Calculated properties

When rhombohedral Bi (-3% [1-100] uniaxial strain) is calculated with DFT (PBEsol), the ⟨ε_⊥⟩ is 1.142 %.
When alpha-AlLiO₂ (-0.5% [0001] uniaxial strain) is calculated with DFT (PBEsol), the ⟨ε_⊥⟩ is 0.033 %.
We ran DFT (PBE) on 27R-CSi in R3m, #160 (-1.5% [1-100] uniaxial strain) and found that its ⟨ε_⊥⟩ is 0.220 %.
We ran r2SCAN meta-GGA on Ni₆Si₆Zr in P6/mmm, #191 (+1.5% [0001] uniaxial strain) and found that its ⟨ε_⊥⟩ is -0.394 %.
When GaTe₂Tl in I4/mcm, #140 (-1.5% [001] uniaxial strain) is calculated with DFT (PBEsol), the ⟨ε_⊥⟩ is 0.442 %.
When AsGa₂N in P3m1, #156 (+2% [11-20] uniaxial strain) is calculated with DFT (PBE), the ⟨ε_⊥⟩ is -0.527 %.
We ran DFT (PBE) on chalcopyrite ZnGeAs2 in I-42d (-2% uniaxial strain along [001]) and found that its ⟨ε_⊥⟩ is 0.647 %.
We ran DFT (PBE) on Li2HfWO6 in R3 (+2.4% uniaxial strain along [0001]) and found that its ⟨ε_⊥⟩ is -0.684 %.